We ran r²SCAN-D4//PBE0-D3(BJ) on the gas-phase reaction Ru(CO)4(PEt3) → Ru(CO)4 + PEt3 (remark: this method missed its lab check) and found that its bond dissociation enthalpy (BDE) at 298 K is 207.0 kJ mol⁻¹.
We ran PBEsol + Boltzmann transport with a constant mean free path on Rh2SrGe2 in I4/mmm (r2SCAN structure) (remark: the same calculation in r2SCAN missed its lab check; the mean Hall coefficient's sign depends on the scattering that is assumed) and found that its ordinary R_H at 295 K (H ∥ a, low-field limit, negative if electron-like) is 2.69 ×10⁻¹⁰ m³/C, its normal Hall coefficient at 295 K in a weak magnetic field parallel to c (negative for n-type conduction) is -9.69 ×10⁻¹⁰ m³/C and its orientation-averaged normal Hall coefficient at 295 K (low field, negative for n-type conduction) is -1.44 ×10⁻¹⁰ m³/C.
We ran HSE06//r²SCAN+rVV10 on the reaction HCl(g) → HCl(surface, split or whole) on TiO2(110) (rutile, initially clean) + 1.7 HCl(ads) per nm² (1.15 nm² cell) (remark: not checked against measurements; sensitive to the slab's thickness) and found that its mean reaction energy between zero coverage and this coverage is -1.18 eV and its average ΔE of reaction over the coverage range from 0.9 per nm² to the present coverage is -1.13 eV.
We ran r²SCAN+rVV10 on wurtzite-type Al0.67Sc0.33N doped with beryllium on 4.17% of the cation sites and oxygen on 4.17% of the anion sites (stress-free, one quasi-random Al30Sc16Be2N46O2 cell, single domain) (remark: not checked against measurements) and found that its stiffness coefficient C11 is 297 GPa, its stiffness coefficient C12 is 142 GPa, its stiffness coefficient C13 is 127 GPa, its stiffness coefficient C33 is 203 GPa and its stiffness coefficient C44 is 101 GPa.
When the reaction Si2H6* + Cl* → SiH3SiH2* + HCl* on Rh(111) precovered with 6.0 Cl per nm² (1.01 nm² cell) is calculated with harmonic transition-state theory on RPBE//rev-vdW-DF2 (remark: it may split as it lands; the path may rise further; only an estimate, as no saddle converged), the lg(k_f/s⁻¹) at 200 °C, site-normalised, unit coverages is 2.8, the lg(k_f/s⁻¹) at 300 °C, site-normalised, unit coverages is 4.2 and the lg(k_f/s⁻¹) at 400 °C, site-normalised, unit coverages is 5.2.
We ran r²SCAN-D4//ωB97X-D3(BJ) on the gas-phase reaction MoOF4 + Si(NH2)4 → MoO(NH2)F3 + SiF(NH2)3 (second reactant: a molecular model of an amino group; surface modeled: silicon nitride) (remark: not checked against measurements) and found that its activation enthalpy at 298 K relative to the separated reactants on the singlet surface is -6.4 kJ mol⁻¹.
We ran harmonic transition-state theory on r²SCAN+rVV10//rev-vdW-DF2 on the reaction CH3NHCH* → CH3NHC* + H* on Ni-terminated δ-Ni2Si(100) (axes b < a < c) (remark: the same calculation in rev-vdW-DF2 missed its lab check on barriers) and found that its log10 of the forward rate constant in s⁻¹ at 200 °C is 7.0, its log10 of the forward rate constant in s⁻¹ at 300 °C is 8.2, its log10 of the forward rate constant in s⁻¹ at 400 °C is 9.1 and its log₁₀(k_−1/s⁻¹), reverse step, per site with θ = 1 for each reacting adsorbate, T = 300 °C is 9.5.
When Al(N(CH3)2)(CH3)2 adsorbed on Al/Sc-terminated Al3Sc(111) is calculated with rev-vdW-DF2 (remark: this method missed its lab check on binding energies), the adsorption free energy in the harmonic approximation at 200 °C and 10 Pa is -0.13 eV, the adsorption free energy in the harmonic approximation at 300 °C and 10 Pa is 0.17 eV and the adsorption free energy in the harmonic approximation at 400 °C and 10 Pa is 0.48 eV.
When a Ga atom (bonded to 4 O; 3.85 Å from the defect) at an O vacancy holding one H (charge +1; as H on metal; the missing O was bonded to 2 In and 1 Ga; nearest metals Ga at 1.8 Å, In at 2.3 Å, In at 2.4 Å, Ga at 3.3 Å and Zn at 3.4 Å) in low-density a-InGaZnO4 model with ρ = 4.75 g·cm⁻³ is calculated with HSE06 on r²SCAN geometries (remark: such values missed their lab check; a learned potential made the glass), the ⁷¹Ga quadrupolar coupling constant C_Q is 25.0 MHz.
When the reaction Ru(EtCp)2 → Ru(EtCp)* + EtCp* (Ru(EtCp)2 = bis(ethylcyclopentadienyl)ruthenium) at a full inhibitor layer of bis(dimethylamino)dimethylsilane (bound by SiMe2(NMe2)2 → SiC6H17N2* + ½ H2; 0.7 per nm²) on clean (0001) surface of cobalt (1.47 nm² cell) is calculated with r²SCAN+rVV10 (remark: not checked against measurements; the inhibitors move aside, over an unknown barrier), the adsorbed-product state energy with respect to the isolated reactants is -2.13 eV.
We ran r²SCAN ΔSCF on HSE06 geometries on a Si atom (bonded to 3 O at 1.63 to 1.64 Å and 1 Si at 2.38 Å; 1.4 Å from the defect's centre; 2.4 Å into the amorphous SiO2 from the interface) at an O vacancy (charge 0; 2.2 Å into the amorphous SiO2 from the interface) in a stack of Si(111)–SiO2 interface (remark: atoms' shifts narrowly missed their lab check; one small model of the interface; the frozen core made Si's shifts 12% too large in test molecules) and found that its change in the same atom's Si 2p binding energy on introducing the defect is -0.77 eV.
We ran PBEsol on HSE06 geometries on Ti on Hf's site in HfZrO4 in Pc (polar orthorhombic phase, Hf and Zr in alternate (001) planes, charge -2, spin 1, about C1 symmetry, nucleus: Ti with 7 O at 2.15 to 2.41 Å, part of the defect and with the most spin) and found that its net unpaired spin inside the atomic Voronoi polyhedron is 1.390 electrons.